Simulation summary

CoAg₇ [Fm3̄m] by MS1 (remark: not the ground state) => magnetic moment 0.23 μB per atom
Hf₂Mn₄Al₃ [P3̄m1], spin polarisation off by RPA@PBEsol (remark: doubtful: it includes the strain energy of another functional's geometry) => energy difference ΔE with respect to the ferromagnetically initialised state 98.12 meV per Mn atom
Mn₆CN₂ [P3̄1m] by PET-OMat-S (machine-learned potential) (remark: without LO-TO splitting) => highest optical phonon frequency at Γ 599 cm⁻¹
ordered K₁.₅Na₀.₅AuAs [Pm] by LDA => theoretical minimum direct energy gap 0.820 eV
Ag₂Cu₂O₃ [I4₁/amd] by PBEsol => electron spin polarization in an energy window around EF 3.06 %
ordered TiS₁.₅Se₀.₅ [C2/m] by GFN1-xTB (tight binding) => density of electronic states g(E) within roughly 0.4 eV on either side of the Fermi level 1.531 states/eV per atom
Ga₃Al₃Sb₂PAs₃ [Cm], under uniaxial strain of -3% in the [100] direction by r2SCAN => me* 0.25 m0
Sr₂Ta₂O₇ [Cmc2₁], +2% equibiaxial strain in (001) by PBEsol => me* 0.73 m0
La₃Ru₂Ge₃ [C2/m], keeping the La₃Ru₂Sn₃ lattice by PBEsol => density of electronic states g(E) within roughly 0.2 eV on either side of the Fermi level 0.541 states/eV per atom, G_VRH 26.91 GPa, VRH-averaged elastic modulus E 65.98 GPa, Poisson's ratio (Hill) 0.226, aggregate compressional wave velocity VP 3.308 km s⁻¹, aggregate shear-wave velocity VS 1.969 km s⁻¹
C₂₆H₁₂S₈ [P1̄] by DD-RSH-CAM (remark: doubtful: the cell may not be fully relaxed) => theoretical band gap 2.79 eV
MgZnSn [P6₃/mmc] by PBEsol => bulk modulus B0 57 GPa
ordered PbSnS₀.₅Te₁.₅ [P4mm] by v2-sregTM => optical transition energy (median) 2.032 eV